orthorhombic aluminium thiophosphate (I222); DFT-HSE06; computed smallest direct gap: 3.818 eV
trigonal LaYAl₂O₆ (P3̄m1); DFT-PBE; computed smallest direct gap: 3.822 eV